{"compound": "H at an interstitial site in amorphous In-Si oxide (In:Si = 14:1 at. ratio)", "system": "152-atom sample no. 5", "method": "HISS + transition-state theory with r²SCAN prefactors", "remark": "a learned potential made the glass; the activation energy is too high, to judge by measurements on In-Ga-Zn oxides", "Ea(D) of the defect (q = +1, 100–400 °C) [eV]": 1.38, "lg(D0 / cm² s⁻¹), charge state +1, Arrhenius fit over 100–400 °C": -1.7}